| Compound | Space group | Theory | Remark | Result | measured |
|---|---|---|---|---|---|
| Bi12GeO20 | I23 | r2SCAN | signs depend on the cell's orientation | piezoelectric strain tensor component d14 -42.8 pC/N | piezoelectric coefficient d14 31 pC/N (cubic, single crystal) |
| MnV4Se8 (manganese vanadium selenide) | F-43m | r²SCAN and HSE06 | signs depend on the cell's orientation | piezoelectric strain tensor component d14 1.5 pC/N | - |
| SrBi2Ta2O9 (strontium bismuth tantalum oxide) | Cmc21 | r²SCAN+rVV10 and r²SCAN | signs depend on the cell's orientation | piezoelectric strain tensor component d15 46.9 pC/N; piezoelectric strain tensor component d24 1.9 pC/N; piezoelectric strain tensor component d31 0.9 pC/N; piezoelectric strain tensor component d32 -0.3 pC/N; piezoelectric strain tensor component d33 4.0 pC/N | - |
| cinnabar (HgS) | - | r²SCAN+rVV10 and r²SCAN | signs depend on the cell's orientation | piezoelectric strain tensor component d11 17.7 pC/N; piezoelectric strain tensor component d14 -27.6 pC/N | - |
| BaSrAuBi intermetallic | F-43m | r²SCAN+rVV10 and r²SCAN | signs depend on the cell's orientation | piezoelectric strain tensor component d14 10.9 pC/N | - |
| SrCa2WN4 (strontium calcium tungsten nitride) | Pmn21 | r2SCAN | signs depend on the cell's orientation | piezoelectric strain tensor component d15 3.9 pC/N; piezoelectric strain tensor component d24 6.6 pC/N; piezoelectric strain tensor component d31 26.6 pC/N; piezoelectric strain tensor component d32 6.6 pC/N; piezoelectric strain tensor component d33 -47.2 pC/N | - |
| Zn3SeS2 | Cc | r2SCAN | signs depend on the cell's orientation | piezoelectric strain tensor component d11 0.7 pC/N; piezoelectric strain tensor component d12 -0.7 pC/N; piezoelectric strain tensor component d13 0.0 pC/N; piezoelectric strain tensor component d15 0.9 pC/N; piezoelectric strain tensor component d24 1.1 pC/N; piezoelectric strain tensor component d26 -1.4 pC/N | - |
| half-Heusler TiPdSn | F-43m | r2SCAN | signs depend on the cell's orientation | piezoelectric strain tensor component d14 -4.3 pC/N | - |
| BiMg2SbO6 | R3 | r2SCAN | signs depend on the cell's orientation | piezoelectric strain tensor component d11 -0.9 pC/N; piezoelectric strain tensor component d14 3.1 pC/N; piezoelectric strain tensor component d15 -4.6 pC/N; piezoelectric strain tensor component d22 -1.9 pC/N; piezoelectric strain tensor component d31 1.8 pC/N; piezoelectric strain tensor component d33 -1.5 pC/N | - |
| Rb2ThF6 (rubidium thorium fluoride) | P-62m | r2SCAN | signs depend on the cell's orientation | piezoelectric strain tensor component d11 6.0 pC/N | - |
| TlSmP2Se6 | P21 | r²SCAN+rVV10 and r²SCAN | signs depend on the cell's orientation | piezoelectric strain tensor component d34 -3.0 pC/N; piezoelectric strain tensor component d36 -0.1 pC/N | - |
| La3FeO6 (lanthanum iron oxide) | Cmc21 | r²SCAN+U and HSE06 | signs depend on the cell's orientation | piezoelectric strain tensor component d15 4.5 pC/N; piezoelectric strain tensor component d24 1.2 pC/N; piezoelectric strain tensor component d31 -0.6 pC/N; piezoelectric strain tensor component d32 -2.0 pC/N; piezoelectric strain tensor component d33 1.0 pC/N | - |
| CaBiO3 (calcium bismuth oxide) | R3 | r2SCAN | signs depend on the cell's orientation | piezoelectric strain tensor component d11 -3.7 pC/N; piezoelectric strain tensor component d14 5.2 pC/N; piezoelectric strain tensor component d15 1.5 pC/N; piezoelectric strain tensor component d22 5.8 pC/N; piezoelectric strain tensor component d31 0.9 pC/N; piezoelectric strain tensor component d33 4.0 pC/N | - |
| Gd5V2O12 (gadolinium vanadium oxide) | C2 | r²SCAN+U and HSE06 | signs depend on the cell's orientation | piezoelectric strain tensor component d14 0.9 pC/N; piezoelectric strain tensor component d16 -1.1 pC/N; piezoelectric strain tensor component d21 -1.4 pC/N; piezoelectric strain tensor component d22 4.9 pC/N; piezoelectric strain tensor component d23 0.7 pC/N; piezoelectric strain tensor component d25 -1.5 pC/N | - |
| Nb4VO12 | P1 | r²SCAN+U and HSE06 | signs depend on the cell's orientation | piezoelectric strain tensor component d11 0.8 pC/N; piezoelectric strain tensor component d12 0.7 pC/N; piezoelectric strain tensor component d13 4.2 pC/N; piezoelectric strain tensor component d14 -6.3 pC/N; piezoelectric strain tensor component d15 -0.7 pC/N; piezoelectric strain tensor component d16 -43.0 pC/N | - |
| MgCo2Mn2O8 (magnesium cobalt manganese oxide) | Imm2 | r²SCAN+U and HSE06 | signs depend on the cell's orientation | piezoelectric strain tensor component d15 2.7 pC/N; piezoelectric strain tensor component d24 -3.4 pC/N; piezoelectric strain tensor component d31 1.7 pC/N; piezoelectric strain tensor component d32 -1.2 pC/N; piezoelectric strain tensor component d33 -0.3 pC/N | - |
| NiNbO4 (nickel niobium oxide) | I41md | r²SCAN+U and HSE06 | signs depend on the cell's orientation | piezoelectric strain tensor component d15 7.2 pC/N; piezoelectric strain tensor component d31 1.8 pC/N; piezoelectric strain tensor component d33 1.8 pC/N | - |
| GaAl3N4 | Cm | r2SCAN | signs depend on the cell's orientation | piezoelectric strain tensor component d31 2.4 pC/N; piezoelectric strain tensor component d32 -1.0 pC/N; piezoelectric strain tensor component d33 -1.2 pC/N; piezoelectric strain tensor component d35 0.9 pC/N | - |
| HgCd2S3 | Cmc21 | r²SCAN+rVV10 and r²SCAN | signs depend on the cell's orientation | piezoelectric strain tensor component d15 21.0 pC/N; piezoelectric strain tensor component d24 20.6 pC/N; piezoelectric strain tensor component d31 6.8 pC/N; piezoelectric strain tensor component d32 7.1 pC/N; piezoelectric strain tensor component d33 -13.1 pC/N | - |
| Cu4ZrSe4 (copper zirconium selenide) | I-42m | r2SCAN | signs depend on the cell's orientation | piezoelectric strain tensor component d14 -0.4 pC/N; piezoelectric strain tensor component d36 -2.5 pC/N | - |
| Ca6Ni5O15 (calcium nickel oxide) | P21 | r²SCAN+U and HSE06 | signs depend on the cell's orientation | piezoelectric strain tensor component d34 -0.9 pC/N; piezoelectric strain tensor component d36 0.1 pC/N | - |
| KYGeS4 | P21 | r²SCAN+rVV10 and r²SCAN | signs depend on the cell's orientation | piezoelectric strain tensor component d34 -5.8 pC/N; piezoelectric strain tensor component d36 1.7 pC/N | - |
| Ca2TiO(PO4)2 | Cc | r2SCAN | signs depend on the cell's orientation | piezoelectric strain tensor component d31 2.1 pC/N; piezoelectric strain tensor component d32 3.5 pC/N; piezoelectric strain tensor component d33 -16.6 pC/N; piezoelectric strain tensor component d35 0.7 pC/N | - |
| LiMgAlF6 (lithium magnesium aluminum fluoride) | P321 | r2SCAN | signs depend on the cell's orientation | piezoelectric strain tensor component d11 0.4 pC/N; piezoelectric strain tensor component d14 -2.3 pC/N | - |
| Al10Si2O19 | Pm | r2SCAN | signs depend on the cell's orientation | piezoelectric strain tensor component d31 0.9 pC/N; piezoelectric strain tensor component d32 1.0 pC/N; piezoelectric strain tensor component d33 -4.0 pC/N; piezoelectric strain tensor component d35 1.4 pC/N | - |
| Hf2Pd2AlSb | I-42d | r2SCAN | signs depend on the cell's orientation | piezoelectric strain tensor component d14 -4.2 pC/N; piezoelectric strain tensor component d36 -3.6 pC/N | - |
| InGeF7 | P21 | r2SCAN | signs depend on the cell's orientation | piezoelectric strain tensor component d14 2.0 pC/N; piezoelectric strain tensor component d16 -3.7 pC/N; piezoelectric strain tensor component d21 0.5 pC/N; piezoelectric strain tensor component d22 -0.1 pC/N; piezoelectric strain tensor component d23 0.7 pC/N; piezoelectric strain tensor component d25 -0.8 pC/N | - |
| SnP2S6 | R3 | r²SCAN+rVV10 and r²SCAN | signs depend on the cell's orientation | piezoelectric strain tensor component d11 0.1 pC/N; piezoelectric strain tensor component d14 -9.4 pC/N; piezoelectric strain tensor component d15 0.8 pC/N; piezoelectric strain tensor component d22 -1.0 pC/N; piezoelectric strain tensor component d31 -0.1 pC/N; piezoelectric strain tensor component d33 0.7 pC/N | - |
| NiMn2SnO6 | P1 | r²SCAN+U and HSE06 | signs depend on the cell's orientation | piezoelectric strain tensor component d21 0.9 pC/N; piezoelectric strain tensor component d22 -1.1 pC/N; piezoelectric strain tensor component d23 1.0 pC/N; piezoelectric strain tensor component d24 -3.3 pC/N; piezoelectric strain tensor component d25 -0.7 pC/N; piezoelectric strain tensor component d26 -4.4 pC/N | - |
| ZnIn2Te2S2 | P1 | r²SCAN+rVV10 and r²SCAN | signs depend on the cell's orientation | piezoelectric strain tensor component d21 1.5 pC/N; piezoelectric strain tensor component d22 -1.1 pC/N; piezoelectric strain tensor component d23 -0.4 pC/N; piezoelectric strain tensor component d24 2.1 pC/N; piezoelectric strain tensor component d25 6.7 pC/N; piezoelectric strain tensor component d26 1.1 pC/N | - |
| CuCd2InS4 | I-42m | r2SCAN | signs depend on the cell's orientation | piezoelectric strain tensor component d14 9.2 pC/N; piezoelectric strain tensor component d36 8.9 pC/N | - |
| C5H12CdCl3N | Cc | r²SCAN+rVV10 and r²SCAN | signs depend on the cell's orientation | piezoelectric strain tensor component d31 0.0 pC/N; piezoelectric strain tensor component d32 2.4 pC/N; piezoelectric strain tensor component d33 -5.4 pC/N; piezoelectric strain tensor component d35 -6.3 pC/N | - |